compound  symmetry  system  method  remark  result
EtSH adsorbed on α-cristobalite SiO2(101) with 4.9 F per nm²  -  coverage 0.61 per nm², intact  r²SCAN+rVV10  -  shortest non-bonded adsorbate S to surface Si distance 3.80 angstrom
vacancy of oxygen at the 180-degree domain wall on (010) in polar orthorhombic (Pca21) HfO₂  -  with the tetragonal pattern reversed and the polar layers in register, which is locally Pbca, at +1% biaxial strain across the polar axis, charge +2, defect at (0.25, 0.25, 0.25) of the non-polar parent's cell, 4-fold O site, one defect per 53 Å² of wall, wall moving with oxygen crossing the cation plane  HSE06 on r²SCAN+rVV10 geometries  not checked against measurements  ΔE‡ for motion of the undefected domain wall, same area of wall 0.973 eV
clean Si0.25Ge0.75(001)-2×1  -  reaction PH3(g) → PH2* + H* (dissociative adsorption) at the two atoms of one dimer (bare Si and bare Si), 2.51 nm² cell  RPBE//r²SCAN+rVV10  not checked against measurements; one random arrangement of the alloy  E_ads before reaction (negative = bound) -0.66 eV; energy of the product relative to the separated reactants -1.67 eV
gaseous Ru(CO)2(PMe3)⁻  -  doublet, anion of: dicarbonyl(trimethylphosphine)ruthenium  ωB97X-D3(BJ)  -  Hirshfeld atomic charge of Ru -0.09 e; Hirshfeld charge on each CO ligand -0.43 e; Hirshfeld charge on the trimethylphosphine ligand -0.04 e; net Hirshfeld spin population at the Ru site 0.64; Hirshfeld spin density on each carbonyl ligand 0.13; Hirshfeld spin population of coordinated trimethylphosphine 0.10
atomic Zn adsorbed on Co(0001)  -  -  rev-vdW-DF2  -  ΔZPE_ads 0.02 eV; net charge of the adsorbed species by Bader analysis 0.17 e; ΔΦ upon adsorption (1 adsorbate per 0.85 nm²) -0.50 eV; ω_max of the adsorbate (harmonic) 157 cm^-1
monoclinic Ga₂O₃  -  substitutional Os impurity at the Ga site, in its lowest form at each charge  DFT-r2SCAN  not checked against measurements  Ω_rel at q = 0 4.7 Å3
gas-phase EI fragmentation RuCl(CO)₃ + e⁻ → [Ru(CO)₃]⁺ + Cl + 2e⁻  -  -  B2GP-PLYP-D3(BJ)//ωB97X-D3(BJ)  not checked against measurements  thermochemical reaction threshold ΔE(0 K) 11.03 eV
H atom transfer from adsorbed AlHI to the Al-terminated Al₃Ti(110) surface, leaving AlI*  -  -  RPBE//rev-vdW-DF2  this method puts whole depositions too far uphill  energy change of the surface reaction, each species adsorbed on its own 0.10 eV
V_Si near the interface of a pseudomorphic Si₀.₇₅Ge₀.₂₅ epilayer on Si(001)  -  7.6 Å into the Si0.75Ge0.25 from interface 1, at a site bonded to 1 Ge + 3 Si, Fermi level at the VBM of Si0.75Ge0.25, against Si  DFT-r2SCAN  one site in one model; not checked against measurements  E_form(q = +2) 4.01 eV; E_form(q = +1) 3.76 eV; E_form(q = 0) 3.56 eV; E_form(q = -1) 3.90 eV; E_form(q = -2) 4.44 eV
GaN  -  Sc–vacancy complex (Sc(Ga)–v(Ga)), net spin 3 μB at charge 0 and 2 μB at charge -1  HSE06 + one-dimensional multiphonon theory  the spin is unsure; from an extrapolated curve; other routes probably dominate; such values missed their lab check badly, and real capture can be far faster  direct multiphonon hole capture cross-section at 300 K, charge state -1 4.9e-18 cm²; direct multiphonon hole capture cross-section at 150 K, charge state -1 5.2e-18 cm²; direct multiphonon hole capture cross-section at 450 K, charge state -1 7.5e-18 cm²; C_p (300 K, direct multiphonon capture, defect charge q = -1 before capture) 5e-11 cm³/s; activation energy of the hole capture cross section near 300 K for charge state -1 0.01 eV
cubic Rh  Fm-3m, no. 225  randomly distributed substitutional Si on Rh sites, 5.8 per 100 lattice sites  DFT-PBEsol  -  D_calc 12.2 g/cm^3; relative volume difference from the pristine crystal with the same number of sites (uncertain by 0.5 percentage points or more) -0.5 %
the gas-phase dissociative electron attachment e⁻ + Rh(NH2) → Rh + NH2⁻  -  -  CCSD(T)//ωB97X-D3(BJ)  not checked against measurements; a ground state's spin is unsure; an atom's spin-orbit lowering may be too small  thermochemical reaction threshold ΔE(0 K) 1.82 eV